First-principles data

We ran HSE on the C–vacancy complex (CAs–VAs) in zinc-blende GaAs (F-43m) (charge +1, spin 1/2, about Cs symmetry, nucleus: As with 4 Ga at 2.44 to 2.47 Å, 2.44 Å from the atom with the most spin) (remark: this charge is never the stable one; the isotropic part lacks core polarization; in a test radical the isotropic part was over 25% off the all-electron value) and found that its smallest-magnitude principal value of the ⁷⁵As hyperfine tensor is 9.86 MHz, its arsenic-75 hyperfine tensor eigenvalue with the middle absolute value is 13.2 MHz and its ⁷⁵As hyperfine principal component A<sub>zz</sub> (largest in magnitude) is 54.1 MHz.